rVV10 predicts that PCl2Br [P1] (on the lattice of AsCl2Br) (remark: without LO-TO splitting) has a maximum zone-center phonon frequency (no LO-TO splitting) of 417 cm^-1.

vdW-DF gives Al3Ni2Ti [P4/mmm] an atomic volume of 14.0 Å³ per atom.

DFT-PBEsol predicts that Li2GeI4 [C2/m] has a Voigt–Reuss–Hill shear modulus of 8.62 GPa, a VRH-averaged elastic modulus E of 22.60 GPa, a Poisson's ratio (Hill) of 0.311, a longitudinal sound velocity vl (polycrystalline) of 2.588 km s⁻¹ and a S-wave velocity of the polycrystalline material of 1.354 km s⁻¹.

CAM-B3LYP predicts that KFrF2 [R-3m] ((0001)-plane biaxial strain: -3.6%, cell clamped out of plane) has a theoretical electronic band gap of 10.25 eV.

DFT-HSE06 gives Cd4ZnBeSe6 [Cm] an atomic volume of 25.5 Å³ per atom.

DFT (LDA) gives Cd3HgS2Te2 [P3m1] (-1% uniaxial strain along [0001]) a total energy per atom referenced to zero strain of 0.569 meV/atom and a stress along the uniaxial loading direction (positive for tension) of -0.625 GPa.

DD-r²SCANH gives In3AlP2As2 [Amm2] a theoretical Eg (direct) of 1.492 eV.

PET-OMAD-S (machine-learned potential) predicts that Sc2In3YN6 [C2/m] (remark: without LO-TO splitting) has a maximum zone-center phonon frequency (no LO-TO splitting) of 590 cm^-1.

DFT (LDA) gives K2CaPbBr6 [R3] (remark: doubtful: it includes the strain energy of another functional's geometry) an enthalpy of formation of -1.81 eV per atom.

LMBJ predicts that LaSbO4 [Cmmm] has an orientationally averaged effective hole mass (harmonic average) of 1.259 m₀.

DFT-PBEsol gives PbB2HfSe6 [R-3] an enthalpy of formation of -0.40 eV per atom.

r²SCAN0 predicts that HfSn4S4Se6 [P3m1] has a theoretical electronic band gap of 2.31 eV.

GW (G₀W₀@PBE) gives HgMgO2 [R-3m] a theoretical electronic band gap of 2.94 eV.

DFT-PBEsol predicts that CuPdSr2As2 [P-6m2] has a compression modulus of 69 GPa.

DFT (LDA) gives SrBaTe2 [P4/mmm] ([001] axis strained by +2%, remaining dimensions unchanged) a theoretical electronic band gap of 1.57 eV.

DFT (LDA) predicts that Zr4CN3 [P-3m1] has a DOS within ~0.2 eV of EF of 0.278 states/eV per atom.